r2SCAN predicts that MnCo$_5$Zn$_6$ (Immm) has a plasma energy of 3.55 eV, a root-mean-square Fermi velocity of 3.79 ×10⁵ m/s, a ρ·λ of 15.9 ×10⁻¹⁶ Ω m², a lowest plasma frequency ω$_p$ of 2.39 eV, a highest plasma frequency ω$_p$ in any direction of 4.19 eV and a ρλ product along the best axis of 12.5 ×10⁻¹⁶ Ω m².

r2SCAN predicts that SrAuIn$_3$ (I4mm) has a plasma energy of 5.70 eV, a root-mean-square Fermi velocity of 9.45 ×10⁵ m/s, a ρ·λ of 14.7 ×10⁻¹⁶ Ω m², a lowest plasma frequency ω$_p$ of 5.48 eV, a highest plasma frequency ω$_p$ in any direction of 5.81 eV and a ρλ product along the best axis of 14.0 ×10⁻¹⁶ Ω m².

r2SCAN+rVV10 gives La6ZnBi2 (P-62m) a plasma energy of 1.69 eV, a root-mean-square Fermi velocity of 2.57 ×10⁵ m/s, a ρ·λ of 47.4 ×10⁻¹⁶ Ω m², a lowest plasma frequency ω$_p$ of 1.36 eV, a highest plasma frequency ω$_p$ in any direction of 2.20 eV and a ρλ product along the best axis of 30.0 ×10⁻¹⁶ Ω m².

r2SCAN gives Ca$_2$YPt$_9$ (R$\bar{3}$m) a plasma energy of 3.66 eV, a root-mean-square Fermi velocity of 4.13 ×10⁵ m/s, a ρ·λ of 16.1 ×10⁻¹⁶ Ω m², a lowest plasma frequency ω$_p$ of 2.86 eV, a highest plasma frequency ω$_p$ in any direction of 4.01 eV and a ρλ product along the best axis of 13.6 ×10⁻¹⁶ Ω m².

r2SCAN predicts that La$_2$Ni$_3$Ga$_4$Al (P$\bar{4}$m2) has a plasma energy of 3.91 eV, a root-mean-square Fermi velocity of 4.20 ×10⁵ m/s, a ρ·λ of 14.3 ×10⁻¹⁶ Ω m², a lowest plasma frequency ω$_p$ of 2.46 eV, a highest plasma frequency ω$_p$ in any direction of 4.46 eV and a ρλ product along the best axis of 11.0 ×10⁻¹⁶ Ω m².

r2SCAN predicts that Sr$_2$WN$_3$ (C2/c) has a plasma energy of 0.62 eV, a root-mean-square Fermi velocity of 1.18 ×10⁵ m/s, a ρ·λ of 171 ×10⁻¹⁶ Ω m², a lowest plasma frequency ω$_p$ of 0.40 eV, a highest plasma frequency ω$_p$ in any direction of 0.78 eV and a ρλ product along the best axis of 115 ×10⁻¹⁶ Ω m².

r2SCAN gives dicalcium ruthenate (Ca$_2$RuO$_4$) (Cmce) a plasma energy of 2.56 eV, a root-mean-square Fermi velocity of 4.23 ×10⁵ m/s, a ρ·λ of 33.0 ×10⁻¹⁶ Ω m², a lowest plasma frequency ω$_p$ of 0.40 eV, a highest plasma frequency ω$_p$ in any direction of 3.13 eV and a ρλ product along the best axis of 22.1 ×10⁻¹⁶ Ω m².

r2SCAN predicts that Ca2Ag9Sn (R-3m) has a plasma energy of 4.28 eV, a root-mean-square Fermi velocity of 6.88 ×10⁵ m/s, a ρ·λ of 20.2 ×10⁻¹⁶ Ω m², a lowest plasma frequency ω$_p$ of 4.06 eV, a highest plasma frequency ω$_p$ in any direction of 4.70 eV and a ρλ product along the best axis of 18.4 ×10⁻¹⁶ Ω m².

r2SCAN gives Ba$_2$IrPd$_3$Sb$_4$ (P$\bar{4}$m2) a plasma energy of 3.70 eV, a root-mean-square Fermi velocity of 4.70 ×10⁵ m/s, a ρ·λ of 18.4 ×10⁻¹⁶ Ω m², a lowest plasma frequency ω$_p$ of 1.29 eV, a highest plasma frequency ω$_p$ in any direction of 4.44 eV and a ρλ product along the best axis of 13.0 ×10⁻¹⁶ Ω m².

r2SCAN predicts that NbPt$_9$Zn$_2$ (P4/mmm) has a plasma energy of 4.05 eV, a root-mean-square Fermi velocity of 3.81 ×10⁵ m/s, a ρ·λ of 12.6 ×10⁻¹⁶ Ω m², a lowest plasma frequency ω$_p$ of 3.49 eV, a highest plasma frequency ω$_p$ in any direction of 4.31 eV and a ρλ product along the best axis of 11.0 ×10⁻¹⁶ Ω m².

r2SCAN gives BaCaSn$_6$ (P$\bar{6}$m2) a plasma energy of 5.14 eV, a root-mean-square Fermi velocity of 8.88 ×10⁵ m/s, a ρ·λ of 18.3 ×10⁻¹⁶ Ω m², a lowest plasma frequency ω$_p$ of 3.00 eV, a highest plasma frequency ω$_p$ in any direction of 7.83 eV and a ρλ product along the best axis of 8.64 ×10⁻¹⁶ Ω m².

r2SCAN gives Ag$_3$Au$_{12}$Sn (P4/mmm) a plasma energy of 6.58 eV, a root-mean-square Fermi velocity of 9.68 ×10⁵ m/s, a ρ·λ of 11.6 ×10⁻¹⁶ Ω m², a lowest plasma frequency ω$_p$ of 6.40 eV, a highest plasma frequency ω$_p$ in any direction of 6.66 eV and a ρλ product along the best axis of 11.4 ×10⁻¹⁶ Ω m².